First-principles data

r2SCAN on rescaled PBEsol geometries gives a free-standing 0.59 nm diameter [100] nanowire of Co (Fm3̄m, no. 225) (9 atoms/cell) (remark: this method missed its lab check on elements' work functions) a work function Φ of 4.03 eV.
r2SCAN+rVV10 predicts that one Al atom on free-standing pristine graphene, at 6% biaxial tension (where it lands, in a periodic sheet of 72 atoms) has a φ on the metal-atom side of 4.02 eV.
rev-vdW-DF2 predicts that an adlayer of iPr-dad on Al/Ni-terminated NiAl(110) (1.64 nm² cell, iPr-dad: 1,4-diisopropyl-1,4-diazabutadiene) (remark: at best metastable in rev-vdW-DF2; a forced packing, past saturation) has a Φ at 3.0 adsorbates per nm² of 3.40 eV and a mean Bader partial charge summed over each adsorbate, at 3.0 adsorbates per square nanometer of -1.30 e.
rev-vdW-DF2 gives adsorbed layer of B atoms on Pt(111) (surface cell area 1.29 nm²) (remark: the surface itself rearranges; lies above a mixture of thinner and denser layers in rev-vdW-DF2; may be far too high, as forms that rebuild the surface were set aside) a Φ at 11.7 adsorbates per nm² of 5.45 eV, a mean Bader partial charge summed over each adsorbate, at 11.7 adsorbates per square nanometer of 0.46 e, a Φ at 16.3 adsorbates per nm² of 5.36 eV and a mean Bader partial charge summed over each adsorbate, at 16.3 adsorbates per square nanometer of 0.34 e.
rev-vdW-DF2 gives an adlayer of NH₂ on the Si-terminated (111) surface of CoSi₂ (surface cell area 1.12 nm²) (remark: the surface itself rearranges) a Φ at 16.1 adsorbates per nm² of 2.32 eV and a mean Bader partial charge summed over each adsorbate, at 16.1 adsorbates per square nanometer of -0.72 e.
RPBE//r2SCAN+rVV10 predicts that initially bare Al(111), after adsorbing 3.6 S per nm² (0.83 nm² cell) (remark: r2SCAN+rVV10 missed its lab check on level shifts) has a WF of 4.41 eV and a work function change upon surface modification of 0.39 eV.
r²SCAN predicts that a free-standing 0.74 nm diameter [100] nanowire of PtSi (Pnma) (16 atoms per repeat, as Pt8Si8) (remark: this method missed its lab check on elements' work functions; partly reconstructed from the ideal cut; counted from a Fermi level inside its gap) has a work function Φ of 4.82 eV.
PBEsol on rescaled r2SCAN geometries gives a free-standing 0.86 nm diameter [100] nanowire of NiSi₂ (Fm3̄m, no. 225) (24-atom Ni₈Si₁₆ repeat unit) (remark: this method missed its lab check on elements' work functions; run without spin, though it may be magnetic) a work function Φ of 4.86 eV.
rev-vdW-DF2 predicts that an adlayer of CN on Ru/Si-terminated CsCl-type RuSi(110) (0.97 nm² cell) has a Φ at 1.0 adsorbates per nm² of 5.67 eV, a mean Bader partial charge summed over each adsorbate, at 1.0 adsorbates per square nanometer of -0.61 e, a Φ at 3.1 adsorbates per nm² of 6.58 eV, a mean Bader partial charge summed over each adsorbate, at 3.1 adsorbates per square nanometer of -0.57 e, a Φ at 4.1 adsorbates per nm² of 6.93 eV and a mean Bader partial charge summed over each adsorbate, at 4.1 adsorbates per square nanometer of -0.56 e.
rev-vdW-DF2 predicts that an adlayer of CH on Rh(211) (1.07 nm² cell) has a Φ at 16.9 adsorbates per nm² of 3.28 eV and a mean Bader partial charge summed over each adsorbate, at 16.9 adsorbates per square nanometer of -0.25 e.
rev-vdW-DF2 gives adsorbed layer of Si atoms on Mo(111) (surface cell area 1.2 nm²) (remark: lies above a mixture of thinner and denser layers in rev-vdW-DF2) a Φ at 2.5 adsorbates per nm² of 4.64 eV and a mean Bader partial charge summed over each adsorbate, at 2.5 adsorbates per square nanometer of -0.45 e.
RPBE on rescaled r2SCAN geometries gives a free-standing 0.34 nm thick (110) film of PtAl (P2₁3, no. 198) (6 atomic planes thick, aluminum outermost on each side, initially 0.65 Å from the aluminum–platinum plane beneath) (remark: this method missed its lab check on elements' work functions) a work function Φ of 4.36 eV.
r2SCAN+rVV10 predicts that initially bare Ru(0001), after adsorbing 11.9 F per nm² (0.76 nm² cell) (remark: this method missed its lab check on level shifts) has a WF of 7.43 eV and a work function change upon surface modification of 2.35 eV.
r2SCAN+rVV10 gives a full inhibitor layer of benzaldehyde (bound by benzaldehyde → C7H5O* + ½ H2) on W(110) (clean surface) (1.48 nm² periodic slab, molecular surface concentration 2.0 nm⁻²) an electron work function of 3.84 eV.
rev-vdW-DF2 gives an adlayer of Cp on Si-terminated C49-TiSi2(021) (axes a < c < b) (surface cell area 1.36 nm²) a Φ at 2.9 adsorbates per nm² of 4.08 eV, a mean Bader partial charge summed over each adsorbate, at 2.9 adsorbates per square nanometer of -0.85 e, a Φ at 4.4 adsorbates per nm² of 4.22 eV, a mean Bader partial charge summed over each adsorbate, at 4.4 adsorbates per square nanometer of -0.89 e, a Φ at 5.2 adsorbates per nm² of 4.07 eV and a mean Bader partial charge summed over each adsorbate, at 5.2 adsorbates per square nanometer of -0.62 e.
r²SCAN predicts that a free-standing 0.45 nm diameter [110] nanowire of Ir (Fm3̄m, no. 225) (3 atoms/cell) (remark: this method missed its lab check on elements' work functions; the relaxation wasn't fully converged; magnetic here, unlike the bulk, perhaps spuriously) has a work function Φ of 5.01 eV.